Computed values

PBEsol predicts that the (110) facet of zinc-blende SiGe (13.8 Å film, hydrogen-capped) has a film thickness t between the outermost non-hydrogen atom centers of 11.70 Å and a minimum interatomic distance excluding H atoms of 2.382 Å.